Computed values

- FeSi-type RuSi (P213): HSE06 E_form -0.86 eV/atom; vs observed: RuSi (phase not stated): formation enthalpy = -67 kJ/mol (298 K)
- tetragonal Mg3Rh5B2 (P4/mbm): r2SCAN mass per unit volume 7.78 g/cm^3, signed distance to the hull of all other phases (positive above) -34 meV per atom, cohesive energy per atom 5.07 eV/atom, density of states at the Fermi energy 0.29 per eV per atom
- Nb3V (Cmcm), (110) surface: r2SCAN surface energy γ 2.38 J/m2
- monoclinic Zn2P2Se6 (C2/m): HSE06+D3 V/N 21.8 Å³/atom
- Ba7MnRu16O48 (P31m): r2SCAN G-modulus 34 GPa, Young's modulus (Y) 90 GPa
- hexagonal MoAl2(10-10) slab (P6222): r2SCAN workfunction 4.01 eV
- tetragonal TaNb4C4 (I4/m), dilute limit of F doping: r2SCAN E_sol(F_C) -1.83 eV, heat of solution of fluorine on the carbon sublattice at the solubility limit 2.20 eV, relaxation volume of F on the C site 2.7 Å3
- AgAlP2Se6 (C2): r2SCAN+D4 E_form -0.39 eV/atom
- hexagonal SrLaNi8B2(10-11) slab (P6/mmm), NSP calculation: r2SCAN workfunction 3.22 eV
- tetragonal Li3PdCu3 (I4mm): r2SCAN mass per unit volume 5.80 g/cm^3, signed distance to the hull of all other phases (positive above) 73 meV per atom, cohesive energy per atom 3.02 eV/atom, density of states at the Fermi energy 0.28 per eV per atom
- triclinic Ga3W(NO2)4(NO3)16 (P1): r2SCAN+rVV10 mass per unit volume 2.68 g/cm^3, signed distance to the hull of all other phases (positive above) 53 meV per atom, cohesive energy per atom 3.87 eV/atom
- monoclinic Sm3SbO3 (C2/m): r2SCAN mass per unit volume 7.37 g/cm^3, signed distance to the hull of all other phases (positive above) 23 meV per atom